Computed values

Task: estimate the vdW-DF-cx result for MgO2Pb (P4mm, #99).
Answer: E_f -1.75 eV/atom

Q: What does PBE give for KSTeY (R3m, #160)?
A: The E_f is -1.62 eV/atom.

Task: estimate the PBE result for ordered SnS0.6Te0.4 (R-3m, #166) (remark: doubtful: it includes the strain energy of another functional's geometry).
Answer: E_f -0.33 eV/atom

Q: What does PBE give for lead(II) pyrovanadate (Fd-3m, #227)?
A: The E_f is -1.80 eV/atom.
As measured, Pb2V2O7 (P21/c) has a formation enthalpy of -509.9 kcal/mol, or -2.01 eV/atom (powder, 298.15 K, from the elements, solution calorimetry).